Computed values

DFT (PBE) run on ditantalum pentoxide (Cmmm, orthorhombic), -1.5% strain applied along the [100] axis finished: longest distance from O to its first shell of neighbours = 2.245 Å, mean transverse strain = 0.452 %
optB88-vdW run on PdHg2Zn intermetallic (Pmm2, orthorhombic), +3% biaxial strain parallel to (001) finished: volume = 19 Å³ per atom
PBE0 run on wurtzite SiGe (P63mc), +4.5% biaxial strain in the (0001) plane finished: computed band gap = 1.0 eV [observed: Si0.5Ge0.5 (alloy, amorphous): optical gap 1.43 eV (film, hydrogenated a-Si,Ge:H, about 50 at.% Ge, magnetron sputtered, Tauc plot)]
HSE06@PBE run on barium carbonate (C2/m, monoclinic) finished: computed band gap = 6.1 eV
MACE-MPA-0+D3(BJ) (machine-learned potential) run on scandium indium aluminum oxide (Sc2InAlO6) (R3, rhombohedral), ordered R3 structure with 77% unlike-atom pairs finished: volume = 11 Å³ per atom
DFT (r2SCAN) run on RbYAl8 (C2/m) finished: computed band gap = 0.0 eV
PET-OMat-S (machine-learned potential) run on ordered InP0.25As0.75 (Amm2, orthorhombic) finished: lowest optical phonon at the zone centre (negative if imaginary) = 42.72 cm⁻¹
DFT (PBEsol) run on Al2Mo intermetallic (Fm-3m, cubic), fixed Al2Cu cell finished: mean distance to the nearest neighbour = 2.485 Å, mean distance from the Mo site to its 8 nearest neighbours = 2.485 Å
r2SCAN+SOC run on thorium copper germanide (ThCu2Ge2) (P4/nmm, tetragonal) finished: formation energy = -0.5 eV per atom
r2SCAN+D3(BJ) run on Zr3CN2 (C2/m, monoclinic) finished: density of states within about 0.4 eV of the Fermi level = 0.263 states/eV per atom
DFT (r2SCAN) run on tin bismuth selenide (Sn2Bi2Se5) (Cm, monoclinic) finished: volume = 30 Å³ per atom
DFT (PBE) run on BiSBr, sheet, -1.5% biaxial strain in its plane finished: mean electron effective mass = 0.16 electron masses